Compound	Functional	Minimum adsorbate–surface Ta–N distance [Å]	Shortest bond from adsorbate Ta to surface Ta [Å]	Minimum adsorbate–surface C–Ta distance [Å]	Minimum adsorbate–surface O–Ta distance [Å]	Maximum Ta-C bond length within the adsorbate [Å]	r_max(C–C), adsorbate-internal bonds [Å]
TaCp(CO)2 adsorbed on N-terminated ε-TaN(10-11)	rev-vdW-DF2	2.09	2.87	2.04	2.05	2.60	1.43